TlIn₃SbBi₃ (Amm2), under biaxial strain of +3% in the (001) plane; LDA; density of states within about 0.2 eV of the Fermi level 0.436 states/eV per atom
TiNbCSn (P3m1), at 0.5 gigapascals; r2SCAN+rVV10 (remark: doubtful); density of states within about 0.2 eV of the Fermi level 0.670 states/eV per atom
GaB₃As₂Sb₂ (P3m1); GGA-PBE; density of states within about 0.2 eV of the Fermi level 0.045 states/eV per atom
Ba₄BiSb (I4mm); GGA-PBE; density of states within about 0.2 eV of the Fermi level 0.628 states/eV per atom
TiMoN₂ (P-6m2); GGA-PBE; density of states within about 0.2 eV of the Fermi level 0.337 states/eV per atom; mean Fermi velocity 2.094 10⁵ m/s
NiAs-type CrTe, under biaxial strain of -1.2% in the (11-20) plane; GGA-PBE; density of states within about 0.2 eV of the Fermi level 0.711 states/eV per atom; spin polarisation near the Fermi level 38.69 %; largest spin moment on one atom 3.139 μB [experimental value: unstrained CrTe (NiAs type, P63/mmc): ordered moment = 2.45 μB (for Cr)]
ordered Ta₀.₅Nb₀.₅MoP₂ (Pmm2); GGA-PBEsol; density of states within about 0.2 eV of the Fermi level 0.361 states/eV per atom
TiCu (P-6m2), at 5 gigapascals; SCAN; density of states within about 0.2 eV of the Fermi level 0.958 states/eV per atom; mean Fermi velocity 3.244 10⁵ m/s